First-principles data

Crystal & Symmetry & Functional & Remark & Energy of mixing from Y4S3O4 and Lu4S3O4 in the Amm2 structure [meV/atom] \\
\hline
Y2Lu2S3O4 & Amm2 & SCAN & doubtful: it includes the strain energy of another functional's geometry & -2.992 \\